Formula, Symmetry, System, Functional, Remark, Computed energy band gap [eV], experiment
HfLa2BaO6, "R3, no. 146", -, r²SCAN0, -, 6.40, -
Zr3La, "P-6m2, no. 187", -, hybrid DFT (HSE06), -, 0.00, -
SnCdSe, "P3m1, no. 156", -, DFT-PBEsol, -, 0.00, -
ReIr5, Cmmm, -1.5% biaxial strain in the (001) plane, HSEsol, -, 0.00, -
rock-salt ScN, Fm-3m, "+3% biaxial strain in the (110) plane, other dimensions held", OFR2, doubtful: the gap is so narrow that the bands may be crossed or inverted, 0.05, unstrained ScN (Fm-3m): band gap = 0.9 eV
SnPb2MgS4, "P2/m, no. 10", "+2.4% uniaxial strain along [100], other dimensions held", SCAN+rVV10, -, 0.00, -
rhombohedral germanium telluride, -, +1% uniaxial strain along [1-100], hybrid DFT (HSE06), -, 0.70, unstrained GeTe (R3m): optical gap = 0.5 eV
Al2CoY, "Cmcm, no. 63", +1.5% uniaxial strain along [100], hybrid DFT (HSE06), -, 0.00, -
TiCaN2, "I-42d, no. 122", -, hybrid DFT (HSE06), -, 3.80, -
Mo2Ti, "Cmcm, no. 63", -, MS-PBEl, -, 0.00, -
LaBaNO, "R3m, no. 160", +1% biaxial strain in the (10-10) plane, hybrid DFT (HSE06), -, 1.97, -
AlBN2, "P3m1, no. 156", -, AM05, -, 4.05, -